ωB97M-V/SMD//B3LYP-D4 run on HF attack on a Cd(OH)(H2O)2-TeH cluster representing CdTe with Cd–Te bond rupture in aqueous medium, 3 further explicit waters, etchant at 1 mol/L, a path on which the metal first binds the new group (remark: this method missed its lab check; the metal has fewer neighbors than in many solids, so may react far more easily than its film; the metal may hold too few waters; ωB97M-V's barriers on metals are below measured ones) finished: gas-phase electronic part of the Gibbs energy barrier at 25 °C = 98.0 kJ/mol, continuum solvation part of the Gibbs energy barrier at 25 °C = -29.0 kJ/mol, zero-point part of the Gibbs energy barrier at 25 °C = -4.4 kJ/mol, thermal enthalpy part of the Gibbs energy barrier at 25 °C = -0.4 kJ/mol, entropic (-TΔS) part of the Gibbs energy barrier at 25 °C = 1.5 kJ/mol
HSE06 on r2SCAN geometries run on amorphous ternary oxide containing gallium and zinc in a mole ratio of 5 to 1, Zn atom (bonded to 4 O; to 6 O without the defect; 2.51 Å from the defect) at an O vacancy (charge +2; the missing O was bonded to 2 Ga and 2 Zn; nearest metals Ga at 2.2 Å, Ga at 2.4 Å, Zn at 2.5 Å, Zn at 2.8 Å and Ga at 3.4 Å) (remark: such values missed their lab check; a learned potential made the glass) finished: quadrupole coupling C_Q of ⁶⁷Zn = -30.5 MHz
HISS run on interstitial H near the Al2O3/In-terminated InAs(001) interface, 7.1 Å into the InAs from interface 1, the upper cation-terminated (001) face of InAs against Al2O3, bonded to 1 As at charge +1, bonded to 1 In at charge -1 (remark: one site in one model; one charge is only metastable; its depth differs with its charge; the same calculation in HSE06 missed its lab check) finished: transition level above valence band of InAs (+1/-1) = 1.09 eV, transition level above valence band of InAs (0/-1) = 0.61 eV
LDA on r2SCAN+rVV10 geometries run on a shorted capacitor of wurtzite Ga0.67Sc0.33N (0001) between W-ended WN(0001) electrodes, 8 cation planes thick, ordered alloy with zigzag chains of the rarer cation, NiAs-type WN strained to fit the film, single domain (remark: not checked against measurements; an interface reacted) finished: out-of-plane electric field in the film (negative if it opposes the polarization) = -0.1 MV/cm
r2SCAN+rVV10 on rescaled r2SCAN geometries run on TiB2 [#191], fluorine trapped by the titanium vacancy, F next to 1 B (remark: not checked against measurements) finished: binding energy of interstitial F to the vacancy (positive if they attract, without zero-point energy) = 3.08 eV, binding energy of interstitial F to the vacancy (positive if they attract, with zero-point energy from r2SCAN) = 3.11 eV
DD-RSH-CAM run on cubic Dy2O3, Dy-site Ru, on the 8a site with 6 O neighbours at a mean 2.28 Å (remark: less sure for a partly filled d or f shell; the host's gap may be too wide) finished: transition level above valence band (-1/-2) = 6.12 eV, transition level below conduction band (-1/-2) = 0.60 eV
LC-ωPBE-D3(BJ)/SMD//B3LYP-D4 run on cleavage of the Si–Si bond in the Si cluster model SiH2(SiH3)-SiH3 by aqueous F⁻, 2 further explicit waters, etchant at 1 mol/L, associative path (remark: this method missed its lab check; rough, as its top isn't a saddle) finished: Gibbs energy barrier at 25 °C (largest rise from the reactants or any minimum reached first) = 106.6 kJ/mol, log10 of the Eyring rate per bond in s⁻¹ (25 °C, 1 mol/L of etchant) = -5.9
rev-vdW-DF2 run on β-Si3N4(0001) functionalized with NH2 at 6.0/nm² and NH at 6.0/nm², band of the antisymmetric N-H stretch of NH2 bonded to Si (one mode per cell) at the reacting site after the step N-H* + HfCl4 → N-HfCl3* + HCl, 1.5 nm² cell (remark: such values missed their lab check in r2SCAN+rVV10; the product may have lower forms) finished: harmonic wavenumber = 3526 cm-1